First-principles data

Calculations on a Zn atom (bonded to 4 O; 3.40 Å from the defect) at an O vacancy holding one H (charge +1; as H on metal; the missing O was bonded to 2 Ga and 1 Zn; nearest metals Ga at 1.8 Å, Ga at 2.1 Å, Ga at 3.2 Å, Zn at 3.4 Å and Zn at 3.4 Å) in amorphous mixed oxide of indium, gallium and zinc in the atomic proportions 1:1:2 with r²SCAN (remark: such values missed their lab check; a learned potential made the glass; includes a lasting rearrangement of the glass) yield a ⁶⁷Zn quadrupolar coupling constant C_Q of -18.8 MHz and an asymmetry parameter of the nuclear quadrupole interaction of 0.55.